At the r2SCAN+rVV10 level, rutile-type zirconia shows a formation energy of -3.73 eV/atom. Experimentally, ZrO2 (phase not stated) has a formation enthalpy of -1097.5 kJ/mol (298 K).
According to r2SCAN+rVV10, Cr2Se3 in R-3c has a formation energy of -0.82 eV/atom. Measurements on Cr2Se3 (γ) find a formation enthalpy of -246.7 kJ/mol (298.15 K, from Gibbs energy at 453 K and calorimetric entropies, electrochemical cell).
At the r2SCAN+rVV10 level, Tl4SnS3 in P2_1/c, monoclinic shows a formation energy of -0.45 eV/atom.
At the r2SCAN level, Sc2MoO6 in C2/c, monoclinic shows a formation energy of -3.09 eV/atom.
According to r2SCAN+rVV10, MnPt2AsF3 in Pc, monoclinic has a formation energy of -1.68 eV/atom.
According to r2SCAN+rVV10, WOSe in Pnma, orthorhombic has a formation energy of -1.32 eV/atom.
According to r2SCAN, Sc2W2C3 in C2/m, monoclinic (non-spin-polarized) has a formation energy of -0.51 eV/atom.
According to r2SCAN, KSrTaTcO6 in Cmmm, orthorhombic has a formation energy of -2.69 eV/atom.
According to r2SCAN, BaY2WTe6 in P-1, triclinic has a formation energy of -1.21 eV/atom.
At the r2SCAN level, Cs4(CN)Br3 in Aem2, orthorhombic shows a formation energy of -1.47 eV/atom.
According to r2SCAN, HfMo2O5 in C2/m, monoclinic has a formation energy of -2.45 eV/atom.
According to r2SCAN, Nb2Cr4C3 in P4/nmm, tetragonal has a formation energy of -0.23 eV/atom.
At the HSE06 level, monoclinic cupric oxide shows a formation energy of -0.71 eV/atom. Experimentally, it has a formation enthalpy of -157.3 kJ/mol (tenorite, 298 K).
At the r2SCAN level, Hf3Ni4Bi4 in I-42m, tetragonal shows a formation energy of -0.37 eV/atom.
At the r2SCAN+rVV10 level, SbAsSe4 in C2/m, monoclinic shows a formation energy of -0.04 eV/atom.
At the r2SCAN level, Re2Si in Cmcm shows a formation energy of -0.13 eV/atom.